DFT results

When a (100)-oriented surface of orthorhombic In3AsSSe2 in Pmn21 (d_slab = 6.2 Å) is calculated with DFT-HSE06, the calculated minimum direct band gap is 1.995 eV.

When Ta2W3Mo2 in R-3m is calculated with DFT-PBEsol, the E_f is -0.13 eV per atom.

We ran DFT-PBEsol on a (11-20)-oriented surface of trigonal Cs3F2Cl in P-3m1 (d_slab = 11.0 Å) and found that its surface energy γ is 0.20 J/m².

We ran r2SCAN+SOC on trigonal TiSc2B6 in P-31m and found that its density of states within about 0.4 eV of the Fermi energy is 0.255 states/eV per atom.